Computed values

YbHO [F-43m] / r²SCAN+rVV10 / max. atomic moment: 0.84 Bohr magnetons / volume magnetization μ0M: 0.00 T / energy by which FM order is favored over the best competing order: -7 meV per magnetic atom
Sr3MnSnO7 [I4mm] / r²SCAN+U / max. atomic moment: 2.58 Bohr magnetons / volume magnetization μ0M: 0.00 T / energy by which FM order is favored over the best competing order: -17 meV per magnetic atom